DFT results

We ran r²SCAN on YAgF4 in I41md and found that its electron band mass is 0.65 mₑ. When Nb4PtC2 (niobium platinum carbide) in Cmcm, no. 63 is calculated with r²SCAN, the Re εr at 633 nm wavelength is -2.6 and the Im(ε) at 633 nm is 23. We ran r2SCAN+rVV10 shifted to the HSE06 gap on Sc2BrCl3 in C2/m, no. 12 and found that its calculated offset of the absorption onset above the band gap is 0.10 eV, its absorption threshold for vertical transitions at α = 10 μm⁻¹ is 1.21 eV and its photovoltaic efficiency limit of a 0.5 μm film from direct optical transitions is 22.9 %. When C14H32I4P2Se2 in P-1, no. 2 is calculated with r2SCAN+rVV10, the I 5p electron count per atom (filled states) is 5.2 and the barycentre of the filled part of the I 5p band referenced to the valence band edge Ev is -1.56 eV. We ran r²SCAN on RhV3S6 in P-1 and found that its shear modulus G is 57.9 GPa, its E is 140 GPa, its Poisson ratio (ν) is 0.21, its mass density is 4.45 g/cc, its hydrostatic bulk modulus is 80.6 GPa and its universal elastic anisotropy (AU) is 0.23. We ran r²SCAN on the Ta-Fe-Al compound TaFe5Al4 in P4/mmm, no. 123 and found that its Ta 5d electron count per atom (filled states) is 4.0, its mean energy of the filled tantalum 5d states measured from the Fermi level is -2.98 eV, its Fe 3d electron count per atom (filled states) is 6.9, its mean energy of the filled iron 3d states measured from the Fermi level is -2.29 eV, its Al 3p electron count per atom (filled states) is 2.4 and its mean energy of the filled aluminum 3p states measured from the Fermi level is -4.08 eV. We ran r²SCAN on the Sr-Ca-Pt-Ga compound SrCaPt2Ga4 in Amm2, no. 38 and found that its ρλ product along the least favorable axis is 22.5 ×10⁻¹⁶ Ω m². We ran r²SCAN on the Y-Pd-Zn compound Y4PdZn in F-43m, no. 216 and found that its reflectance (λ = 450 nm) is 59 %, its reflectance (λ = 550 nm) is 56 %, its reflectance (λ = 633 nm) is 55 % and its reflectance (λ = 650 nm) is 55 %. When Ga7AlSb8 in F-43m is calculated with r2SCAN+rVV10, the bulk modulus K is 56 GPa. We ran r²SCAN on triclinic calcium arsenate fluoride apatite and found that its shear modulus G is 38.0 GPa, its E is 98.6 GPa, its Poisson ratio (ν) is 0.30, its mass density is 3.77 g/cc, its hydrostatic bulk modulus is 79.6 GPa and its universal elastic anisotropy (AU) is 0.32. When Ca5(AsO4)3F (svabite, P63/m) is measured, the density is 3.695 g/cm³. When Ba2Pt6GaAl in R-3m is calculated with r²SCAN, the Ba 5p electron count per atom (filled states) is 6.0, the mean energy of the filled barium 5p states measured from the Fermi level is -13.51 eV, the Pt 5d electron count per atom (filled states) is 9.2, the mean energy of the filled platinum 5d states measured from the Fermi level is -2.97 eV, the Ga 4s electron count per atom (filled states) is 1.2 and the mean energy of the filled gallium 4s states measured from the Fermi level is -7.39 eV. When the Ti-Nb-Mo compound Ti2NbMo in C2/m, no. 12 is calculated with r²SCAN, the ⟨q_Bader⟩(Ti) is 0.66 e, the ⟨q_Bader⟩(Nb) is -0.31 e and the ⟨q_Bader⟩(Mo) is -1.02 e. We ran r²SCAN on the Ru-Rh-Ga compound RuRh2Ga4 in I4/mmm, no. 139 and found that its Re εr at 633 nm wavelength is 1.1 and its Im(ε) at 633 nm is 18. When C12H13CuNO3 in P-1 is calculated with r2SCAN+rVV10 shifted to the HSE06 gap, the long-wavelength index of refraction is 1.79, the high-frequency dielectric constant ε∞ is 3.21, the RI at 589 nm is 1.86, the optical birefringence (λ → ∞) is 0.406, the optical birefringence at 589 nm is 0.511 and the Abbe coefficient is 13. We ran r2SCAN+rVV10 on K3Po2S in P-62m, no. 189 and found that its Po 6p partial density of states at the Fermi level per eV per Po atom is 1.19 and its S 3p partial density of states at the Fermi level per eV per S atom is 0.021. We ran r²SCAN on the Ta-Nb compound TaNb in Fd-3m, no. 227 and found that its reflectance (λ = 450 nm) is 49 %, its reflectance (λ = 550 nm) is 44 %, its reflectance (λ = 633 nm) is 47 % and its reflectance (λ = 650 nm) is 50 %. We ran r2SCAN+rVV10 on RbKCl6 (rubidium potassium chloride) in P2/m, no. 10 and found that its cell volume per atom is 26.9 Å3/atom. We ran r²SCAN on NaZnAs in P4/nmm and found that its electron DOS effective mass is 0.51 mₑ, its conduction band effective density of states Nc at 300 K is 9.1e+18 per cm³, its spacing of the two lowest CBs is 0.10 eV, its hole effective mass is 0.38 mₑ, its effective hole mass for density of states calculations is 1.8 mₑ and its valence-band effective DOS at 300 K is 6.3e+19 per cm³. When the Ca-Mg-Au-Zn compound CaMgAu4Zn2 in R-3m, no. 166 is calculated with r²SCAN, the bare conduction-electron plasma energy Ep is 6.59 eV, the lowest principal unscreened plasma frequency is 4.88 eV, the energy of the lowest plasmon mode is 10.66 eV, the plasmonic figure of merit −ε′/ε″ at 633 nm is 1.8, the solar absorptivity of the opaque material is 22 % and the visible transmittance T_vis at a film thickness of 10 nm is 36 %. When Hf3CuAu2Zn3 in P-62m is calculated with r²SCAN, the ħω_p is 3.03 eV, the square root of the mean-square Fermi velocity is 5.05 ×10⁵ m/s, the λ × ρ0 is 27.6 ×10⁻¹⁶ Ω m², the plasma frequency along the direction where it is lowest is 0.86 eV, the highest plasma frequency ωp in any direction is 5.10 eV and the figure of merit ρλ along the optimal transport axis is 9.79 ×10⁻¹⁶ Ω m². When CoInTaSe3 in P21/m is calculated with r²SCAN, the ΔEf is -0.58 eV per atom. We ran r²SCAN on TlPb2IrO8 in Cmmm and found that its cell volume per atom is 13.4 Å3/atom. When URh2Ge2 in I4/mmm is calculated with r²SCAN, the Ge 4s electron count per atom (filled states) is 1.3, the mean energy of the filled germanium 4s states measured from the Fermi level is -9.75 eV, the Ge 4p electron count per atom (filled states) is 2.7 and the mean energy of the filled germanium 4p states measured from the Fermi level is -3.99 eV. We ran r²SCAN on Ti4IrC2 (titanium iridium carbide) in Cmcm, no. 63 and found that its ρλ product along the least favorable axis is 39.0 ×10⁻¹⁶ Ω m². We ran r²SCAN on Y2AuSi (yttrium gold silicide) in P2_1/m, no. 11 and found that its volume-specific absorption cross-section σ_abs/V of a small sphere in H₂O (400–700 nm) is 21 μm²/μm³ and its volume-specific absorption cross-section σ_abs/V of a small sphere in H₂O (700–1350 nm) is 6.8 μm²/μm³. When Cd2ClF3 in Cmcm is calculated with r²SCAN, the Eg (r2SCAN, no SOC) is 3.32 eV. We ran r²SCAN on Sr2ReO3N in Cmcm, no. 63 and found that its nearest-neighbour bond length d(Re–N) is 1.85 angstrom, its nearest-neighbour bond length d(Re–O) is 2.04 angstrom and its nearest-neighbour bond length d(Sr–O) is 2.45 angstrom. We ran r²SCAN on the Ta-Mo compound TaMo3 in Imma, no. 74 and found that its ħω_p is 6.39 eV, its square root of the mean-square Fermi velocity is 7.89 ×10⁵ m/s, its λ × ρ0 is 10.2 ×10⁻¹⁶ Ω m², its plasma frequency along the direction where it is lowest is 5.40 eV, its highest plasma frequency ωp in any direction is 7.07 eV and its figure of merit ρλ along the optimal transport axis is 8.26 ×10⁻¹⁶ Ω m². When Ta4MoS10 (tantalum molybdenum sulfide) in Cm, no. 8 is calculated with r2SCAN+rVV10, the D(EF) with spin-orbit interaction is 0.27 per eV per atom. When CuMgO2 (copper magnesium oxide) in I4_1/amd, no. 141 is calculated with r²SCAN, the electron DOS effective mass is 4.1 mₑ, the conduction band effective density of states Nc at 300 K is 2.1e+20 per cm³, the splitting between the lowest CB and the next like-spin CB is 0.00 eV, the hole effective mass is 4.2 mₑ, the effective hole mass for density of states calculations is 7.6 mₑ and the valence-band effective DOS at 300 K is 5.3e+20 per cm³. When CuAuGa2Te4 (copper gold gallium telluride) in I-4, no. 82 is calculated with HSE, the calculated smallest direct gap is 0.92 eV, the bandgap calculated with spin–orbit coupling (SOC) is 0.66 eV and the calculated direct band gap with SOC is 0.66 eV. We ran r²SCAN on ScHf2As3 in C2/m and found that its Re εr at 633 nm wavelength is 6.1 and its Im(ε) at 633 nm is 10.